gaseous ZnH(SiH3), name: hydrido(silyl)zinc by ωB97M-V without VV10//ωB97X-D3(BJ) => electric dipole moment 0.27 D
gaseous TeS2, name: tellurium disulfide by ωB97M-V without VV10//ωB97X-D3(BJ) => electric dipole moment 2.35 D
gaseous BMe2(NH2), name: aminodimethylborane by ωB97M-V without VV10//ωB97X-D3(BJ) => electric dipole moment 1.22 D
free pair of neutral aluminum and germanium atoms, most stable electronic state found, plus sign indicates excess positive charge on the Ge side by scalar-relativistic r2SCAN => dipole moment at R = 1.1 Å -1.01 D, dipole moment at R = 1.2 Å -0.40 D, dipole moment at R = 1.3 Å -0.58 D, dipole moment at R = 1.4 Å -0.78 D, dipole moment at R = 1.5 Å -0.99 D, dipole moment at R = 1.6 Å -1.18 D
gaseous GaCl by PBE0-D3(BJ) => molecular dipole moment 2.53 D, energy of the highest-lying occupied molecular orbital -7.59 eV, calculated energy difference between the LUMO and the HOMO 5.90 eV, zero-point vibrational energy 2.1 kJ/mol, S⦵(298 K) 240 J/(mol K), wavenumber of the strongest IR-active mode in the harmonic approximation 355 cm^-1
gaseous PHCl, name: chlorohydridophosphorus by ωB97M-V without VV10//ωB97X-D3(BJ) => electric dipole moment 0.99 D
gaseous HfI4 by PBE0-D3(BJ) => μ 0.00 D, highest occupied molecular orbital (HOMO) level -7.90 eV, calculated ε_LUMO − ε_HOMO 5.34 eV, ZPE 6.4 kJ/mol, standard absolute entropy, 298 K 426 J/(mol K)
gaseous [V(CF3)4]2 by PBE0-D3(BJ) (remark: a ground state's spin is unsure) => molecular dipole moment 3.38 D, energy of the highest-lying occupied molecular orbital -8.94 eV, calculated energy difference between the LUMO and the HOMO 5.14 eV, zero-point vibrational energy 290.7 kJ/mol, S⦵(298 K) 899 J/(mol K), wavenumber of the strongest IR-active mode in the harmonic approximation 1277 cm^-1
gaseous Pt(CH2CHCH2)2(SiH3)2 by ωB97X-D3(BJ) => electric dipole moment 4.02 D
gaseous Ru(EtCp), name: (ethylcyclopentadienyl)ruthenium by ωB97M-V without VV10//ωB97X-D3(BJ) => electric dipole moment 1.53 D
gaseous SiCpMe3, name: (cyclopentadienyl)trimethylsilane by ωB97M-V without VV10//ωB97X-D3(BJ) => electric dipole moment 0.96 D
gaseous BMe3(NMe3), name: trimethyl(trimethylamine)boron by ωB97M-V without VV10//ωB97X-D3(BJ) => electric dipole moment 4.53 D
free pair of neutral chlorine and cobalt atoms, most stable electronic state found, plus sign indicates excess positive charge on the Co side by scalar-relativistic r2SCAN => dipole moment at R = 0.5 Å -0.78 D, dipole moment at R = 0.6 Å 3.71 D, dipole moment at R = 0.7 Å 4.73 D, dipole moment at R = 0.8 Å 3.63 D, dipole moment at R = 0.9 Å 2.81 D, dipole moment at R = 1 Å 1.30 D
gaseous Ti(OtBu)4 by PBE0-D3(BJ) => molecular dipole moment 1.62 D, energy of the highest-lying occupied molecular orbital -7.27 eV, calculated energy difference between the LUMO and the HOMO 6.83 eV, zero-point vibrational energy 1320.4 kJ/mol, S⦵(298 K) 778 J/(mol K), wavenumber of the strongest IR-active mode in the harmonic approximation 1215 cm^-1
gaseous WOCl4(CO) by PBE0-D3(BJ) => molecular dipole moment 2.03 D, energy of the highest-lying occupied molecular orbital -8.88 eV, calculated energy difference between the LUMO and the HOMO 4.10 eV, zero-point vibrational energy 41.8 kJ/mol, S⦵(298 K) 441 J/(mol K), wavenumber of the strongest IR-active mode in the harmonic approximation 376 cm^-1
gaseous YCp2(NH2) by PBE0-D3(BJ) => molecular dipole moment 0.34 D, energy of the highest-lying occupied molecular orbital -6.39 eV, calculated energy difference between the LUMO and the HOMO 5.27 eV, zero-point vibrational energy 503.7 kJ/mol, S⦵(298 K) 456 J/(mol K), wavenumber of the strongest IR-active mode in the harmonic approximation 790 cm^-1
gaseous Htfac, name: trifluoroacetylacetone (enol) by ωB97M-V without VV10//ωB97X-D3(BJ) => electric dipole moment 3.39 D, orientationally averaged static electronic polarizability 11.1 Å3
gaseous GeCl3(NHiPr) by PBE0-D3(BJ) => molecular dipole moment 2.91 D, energy of the highest-lying occupied molecular orbital -7.70 eV, calculated energy difference between the LUMO and the HOMO 6.17 eV, zero-point vibrational energy 302.4 kJ/mol, S⦵(298 K) 456 J/(mol K), wavenumber of the strongest IR-active mode in the harmonic approximation 448 cm^-1
gaseous VCl3(NCO), name: trichloro(isocyanato)vanadium by ωB97M-V without VV10//ωB97X-D3(BJ) => electric dipole moment 0.31 D
free pair of neutral calcium and germanium atoms, most stable electronic state found, plus sign indicates excess positive charge on the Ge side by scalar-relativistic r2SCAN => dipole moment at R = 1.1 Å -6.21 D, dipole moment at R = 1.2 Å -6.37 D, dipole moment at R = 1.3 Å -6.54 D, dipole moment at R = 1.4 Å -6.72 D, dipole moment at R = 1.5 Å -6.90 D, dipole moment at R = 1.6 Å -7.09 D
gaseous Rh(iPr-amd)(CO)2, name: dicarbonyl(N,N'-diisopropylacetamidinato)rhodium by ωB97M-V without VV10//ωB97X-D3(BJ) => electric dipole moment 3.63 D
an isolated pair of neutral Sc and Mn atoms, lowest electronic state found, positive if the Mn end is positive by scalar-relativistic r2SCAN => dipole moment at R = 1.1 Å 0.46 D, dipole moment at R = 1.2 Å -0.09 D, dipole moment at R = 1.3 Å -3.35 D, dipole moment at R = 1.4 Å -3.20 D, dipole moment at R = 1.5 Å -3.06 D, dipole moment at R = 1.6 Å -3.04 D
gaseous Mn(EtCp)2, name: bis(ethylcyclopentadienyl)manganese by ωB97M-V without VV10//ωB97X-D3(BJ) (remark: a ground state's spin is unsure) => electric dipole moment 0.79 D
free pair of neutral phosphorus and cadmium atoms, most stable electronic state found, plus sign indicates excess positive charge on the Cd side by scalar-relativistic r2SCAN => dipole moment at R = 0.6 Å 1.20 D, dipole moment at R = 0.7 Å 0.64 D, dipole moment at R = 0.8 Å 1.64 D, dipole moment at R = 0.9 Å 1.48 D, dipole moment at R = 1 Å 0.03 D, dipole moment at R = 1.1 Å 0.44 D
gaseous [GaF]2 by PBE0-D3(BJ) => molecular dipole moment 0.00 D, energy of the highest-lying occupied molecular orbital -7.02 eV, calculated energy difference between the LUMO and the HOMO 5.69 eV, zero-point vibrational energy 9.5 kJ/mol, S⦵(298 K) 322 J/(mol K), wavenumber of the strongest IR-active mode in the harmonic approximation 370 cm^-1
gaseous AsH2(OSiMe3) by PBE0-D3(BJ) => molecular dipole moment 1.06 D, energy of the highest-lying occupied molecular orbital -7.54 eV, calculated energy difference between the LUMO and the HOMO 7.00 eV, zero-point vibrational energy 343.5 kJ/mol, S⦵(298 K) 431 J/(mol K), wavenumber of the strongest IR-active mode in the harmonic approximation 936 cm^-1
gaseous Hf(OMe)3(OiPr) by PBE0-D3(BJ) => molecular dipole moment 0.22 D, energy of the highest-lying occupied molecular orbital -7.45 eV, calculated energy difference between the LUMO and the HOMO 7.18 eV, zero-point vibrational energy 581.5 kJ/mol, S⦵(298 K) 598 J/(mol K), wavenumber of the strongest IR-active mode in the harmonic approximation 1230 cm^-1
an isolated pair of neutral Zn and Ge atoms, lowest electronic state found, positive if the Ge end is positive by scalar-relativistic r2SCAN => dipole moment at R = 2 Å -1.64 D, dipole moment at R = 2.2 Å -1.79 D
gaseous IrH2Cl3 by ωB97X-D3(BJ) (remark: a species has a lower, rearranged form) => electric dipole moment 1.68 D
free pair of neutral chromium and rubidium atoms, most stable electronic state found, plus sign indicates excess positive charge on the Rb side by scalar-relativistic r2SCAN => dipole moment at R = 0.25 Å 0.56 D, dipole moment at R = 0.3 Å 1.46 D, dipole moment at R = 0.35 Å 2.25 D, dipole moment at R = 0.4 Å 2.18 D, dipole moment at R = 0.45 Å 2.07 D, dipole moment at R = 0.5 Å 0.49 D
gaseous Zn(C2H5)(acac), acac: acetylacetonate by PBE0-D3(BJ) => μ 2.96 D, highest occupied molecular orbital (HOMO) level -6.92 eV, calculated ε_LUMO − ε_HOMO 5.54 eV, ZPE 465.3 kJ/mol, standard absolute entropy, 298 K 476 J/(mol K)
gaseous CH3OSi(OCH3)(SiH3)OCH3 by ωB97X-D3(BJ) => electric dipole moment 1.58 D